According to DFT-r2SCAN, Ga<sub>2</sub>Pd<sub>2</sub>Y [#139] has a formation enthalpy of -0.82 eV/atom.
At the DFT-r2SCAN level, RuMn<sub>2</sub>Ta<sub>3</sub> [#123] shows a formation enthalpy of -0.23 eV/atom.
According to DFT-r2SCAN, Co<sub>2</sub>MnSc<sub>2</sub> [#71] has a formation enthalpy of -0.17 eV/atom.
According to DFT-r2SCAN, LaY2AlO [P4/mmm] has a formation enthalpy of -1.44 eV/atom.
At the DFT-r2SCAN level, RuNi<sub>4</sub>Co [#12] shows a formation enthalpy of 0.06 eV/atom.
At the DFT-r2SCAN level, Ga<sub>3</sub>Pt<sub>2</sub>Ba [#63] shows a formation enthalpy of -0.79 eV/atom.
According to DFT-r2SCAN, CdGdSbO [#129] has a formation enthalpy of -1.78 eV/atom.
At the DFT-r2SCAN level, MnCr<sub>6</sub>V<sub>5</sub> [#65] shows a formation enthalpy of 0.00 eV/atom.
According to r2SCAN+rVV10, ZnBeTe2 [Cm] has a formation enthalpy of -0.47 eV/atom.
According to DFT-r2SCAN, NaLiMgCl4 [Imma] has a formation enthalpy of -2.10 eV/atom.
At the DFT-r2SCAN level, Pd<sub>4</sub>LaBa<sub>5</sub> [#12] shows a formation enthalpy of -0.51 eV/atom.
According to DFT-r2SCAN, Ti5TaRu4 [P4/mmm] has a formation enthalpy of -0.67 eV/atom.